Computed values

According to hybrid DFT (HSE06), a neutral S vacancy in MgZn2SSe2 [I-4m2] (54-atom cell, from the pure elements) has a formation energy of 4.1 eV.